Simulation summary

Calculations on the (11-20) surface of α-GeTe (R3m) (film 8.3 angstroms in thickness) with SevenNet-l3i5 (machine-learned potential) yield a γ<sub>surf</sub> of 0.27 J/m². With PET-OMAD-S (machine-learned potential), we obtain for the (110) surface of MgZrRuGa (F-43m) (6.8 Å film) a γ<sub>surf</sub> of 1.51 J/m². Calculations on the (001) surface of rutile-type RuO<sub>2</sub> (film 4.6 angstroms in thickness) with MACE-MPA-0 (machine-learned potential) yield a γ<sub>surf</sub> of 1.74 J/m². Calculations on the (001) surface of InGaAlN<sub>3</sub> (P2<sub>1</sub>) (film 9.8 angstroms in thickness) with PET-OMat-S (machine-learned potential) yield a γ<sub>surf</sub> of 1.82 J/m².